With r2SCAN meta-GGA, we obtain for monoclinic CuVF5 in C2/c a largest site-resolved magnetic moment of 1.34 μ_B, a magnetic polarization J of 0.00 T and a lowest energy among non-FM spin configurations, referenced to FM of -100 meV per magnetic atom.
With r2SCAN+U, we obtain for orthorhombic KVO3 in Pbcm a B_0 of 33 GPa. As measured, KVO3 (Pbcm) has a bulk modulus of 84.7 GPa (single crystal, isothermal, linear P-V fit, single-crystal XRD).